## AgBSe2 [Cm], at 5 GPa
DFT (PBEsol) results
lattice constant a: 8.253 Å
lattice constant b: 3.222 Å
lattice constant c: 6.051 Å
density: 6.387 g/cm³
mean distance to the nearest neighbour: 2.066 Å
mean distance from the Ag site to its 7 nearest neighbours: 2.748 Å

## NbO6Pb2Zr [P4/mmm], -1% biaxial strain in the (001) plane
SevenNet-0 (machine-learned potential) results
energy relative to the unstrained cell: 2.966 meV/atom
mean in-plane stress, positive in tension: -3.363 GPa

## TaTi [Cmmm], +1.2% uniaxial strain along [100]
DFT (PBE) results
density of states within about 0.2 eV of the Fermi level: 1.841 states/eV per atom
mean Fermi velocity: 3.439 10⁵ m/s
energy relative to the unstrained cell: 0.699 meV/atom
uniaxial stress, positive in tension: 0.818 GPa

## Al2GaSiSr [P-3m1]
r2SCAN meta-GGA results
volume: 23 Å³/atom

## MgCuPCl [Pmm2], +1.5% uniaxial strain along [100]
LAK results
theoretical band gap: 0.0 eV

## K6TiVO7 [Pc]
PBE+U results
volume: 20 Å³/atom

## Al3BN4 [Pm]
LAK results
hole mass (harmonic mean over directions): 0.843 m_e

## W2Mo2Se7Te [Pm]
HSE06 hybrid DFT results
theoretical smallest direct gap: 1.367 eV